At the r2SCAN and r2SCAN+rVV10 level, ordered AgGaTe₀.₅Se₁.₅ (C2) shows a RI for light linearly polarised in the direction θ = 81° (from z), φ = 180° (from x) of 2.860, a nb of 2.881 and a RI for light linearly polarised in the direction θ = 9° (from z), φ = 0° (from x) of 2.903.
According to r2SCAN and r2SCAN+rVV10, HgBaS₂ (Pmc2₁) has a refractive index for light polarized along the a axis of 2.453, a nb of 2.475 and an index of refraction for c-polarized light of 2.493.
According to r2SCAN and r2SCAN+rVV10, MoMgTeO₆ (P2₁2₁2) has a refractive index for light polarized along the a axis of 2.110, a nb of 2.178 and an index of refraction for c-polarized light of 1.866.
According to DFT (r2SCAN), SrAs (P6̄2m) has a no of 2.454 and an index of refraction for c-polarized light of 3.168.
At the r2SCAN and r2SCAN+rVV10 level, Na₂HPO₃·5H₂O (Pmn2₁) shows a refractive index for light polarized along the a axis of 1.459, a nb of 1.473 and an index of refraction for c-polarized light of 1.456. When it is measured, the refractive index is 1.443 (at 589 nm, 298 K).
At the DFT (r2SCAN) level, MgS (R3m) shows a no of 1.936 and an index of refraction for c-polarized light of 1.946. In the lab, MgS (B1, Fm-3m) shows a refractive index of 2.271 (at 589 nm). In the lab, MgS (Fm-3m) shows a refractive index of 2.268 (at 589 nm, 298 K).
At the DFT (r2SCAN) level, GaInMgF₆ (P312) shows a no of 1.556 and an index of refraction for c-polarized light of 1.568.
According to DFT (r2SCAN), 6H-SiC (P63mc) has a no of 2.557 and an index of refraction for c-polarized light of 2.597. In experiments on it, the refractive index is 2.55 (6H, in the basal plane, 300 K, infrared) and the refractive index is 2.69 (6H, at 589 nm, along c).
According to DFT (r2SCAN), Ni₄TiZr₂Sb₄ (I4̄2m) has a no of 4.353 and an index of refraction for c-polarized light of 4.307.
At the DFT (r2SCAN) level, GaAgTeS (I2₁2₁2₁) shows a refractive index for light polarized along the a axis of 2.794, a nb of 2.858 and an index of refraction for c-polarized light of 2.816.
According to DFT (r2SCAN), Zn(NH₃)CO₃ (Pna2₁) has a refractive index for light polarized along the a axis of 1.600, a nb of 1.582 and an index of refraction for c-polarized light of 1.513.
According to DFT (r2SCAN), Li₂O₂ (P6̄2m) has a no of 1.547 and an index of refraction for c-polarized light of 1.853.
At the DFT (r2SCAN) level, Ca₅B₃O₉F (Cm) shows a RI for light linearly polarised in the direction θ = 23° (from z), φ = 180° (from x) of 1.640, a nb of 1.676 and a RI for light linearly polarised in the direction θ = 67° (from z), φ = 0° (from x) of 1.692.
According to DFT (r2SCAN), W₂BiAgO₈ (I4̄) has a no of 2.263 and an index of refraction for c-polarized light of 2.186.
At the DFT (r2SCAN) level, MoLa₂O₆ (I4̄2m) shows a no of 1.969 and an index of refraction for c-polarized light of 1.969.
At the DFT (r2SCAN) level, ordered Cd₀.₅Zn₀.₅GeP₂ (I4̄) shows a no of 3.272 and an index of refraction for c-polarized light of 3.316.
According to DFT (r2SCAN), α-HC(NH₂)₂SnI₃ (Amm2) has a refractive index for light polarized along the a axis of 2.602, a nb of 2.482 and an index of refraction for c-polarized light of 2.529.
At the DFT (r2SCAN) level, InGeAsS (P3m1) shows a no of 3.133 and an index of refraction for c-polarized light of 2.790.
According to DFT (r2SCAN), GeB₂F₈ (C2) has a nb of 1.450, a RI for light linearly polarised in the direction θ = 30° (from z), φ = 0° (from x) of 1.501 and a RI for light linearly polarised in the direction θ = 60° (from z), φ = 180° (from x) of 1.520.
At the DFT (r2SCAN) level, CdAg₂SiSeS₃ (Cm) shows a nb of 2.452, a RI for light linearly polarised in the direction θ = 50° (from z), φ = 180° (from x) of 2.482 and a RI for light linearly polarised in the direction θ = 40° (from z), φ = 0° (from x) of 2.515.
At the r2SCAN and r2SCAN+rVV10 level, ordered AgAlTe₁.₅Se₀.₅ (C2) shows a RI for light linearly polarised in the direction θ = 78° (from z), φ = 0° (from x) of 2.668, a RI for light linearly polarised in the direction θ = 12° (from z), φ = 180° (from x) of 2.710 and a nb of 2.710.
According to r2SCAN and r2SCAN+rVV10, TiP₂S₆ (Fdd2) has a refractive index for light polarized along the a axis of 2.140, a nb of 2.390 and an index of refraction for c-polarized light of 2.718.
According to DFT (r2SCAN), WO3 (P-421m) has a no of 2.336 and an index of refraction for c-polarized light of 2.141. In the lab, WO3 (P21/c) shows a refractive index of 2.3 and a refractive index of 2.5 (single crystal, 298 K, mean of principal indices, modified Chaulnes method).
At the DFT (r2SCAN) level, Ba3Ga3NbSi2O14 (P321) shows a no of 1.820 and an index of refraction for c-polarized light of 1.876.
At the DFT (r2SCAN) level, InYBa₂Se₅ (Cmc2₁) shows a refractive index for light polarized along the a axis of 2.520, a nb of 2.429 and an index of refraction for c-polarized light of 2.459.
According to r2SCAN and r2SCAN+rVV10, GaScBa₂S₅ (Cmc2₁) has a refractive index for light polarized along the a axis of 2.394, a nb of 2.281 and an index of refraction for c-polarized light of 2.270.
According to r2SCAN and r2SCAN+rVV10, I-WCu₂S₄ (I4̄2m) has a no of 2.652 and an index of refraction for c-polarized light of 2.204.
At the DFT (r2SCAN) level, BeZnTe₂ (Pmn2₁) shows a refractive index for light polarized along the a axis of 2.702, a nb of 2.737 and an index of refraction for c-polarized light of 2.708.
At the DFT (r2SCAN) level, Ga₆Ba₅O₁₄ (Cmc2₁) shows a refractive index for light polarized along the a axis of 1.860, a nb of 1.842 and an index of refraction for c-polarized light of 1.845.
At the r2SCAN and r2SCAN+rVV10 level, RhSeF (P3m1) shows a no of 3.423 and an index of refraction for c-polarized light of 2.158.
At the r2SCAN and r2SCAN+rVV10 level, Ba(OH)₂·H₂O (Pmc2₁) shows a refractive index for light polarized along the a axis of 1.687, a nb of 1.647 and an index of refraction for c-polarized light of 1.623.
According to DFT (r2SCAN), WMg₃N₄ (Pmn2₁) has a refractive index for light polarized along the a axis of 2.137, a nb of 2.098 and an index of refraction for c-polarized light of 2.175.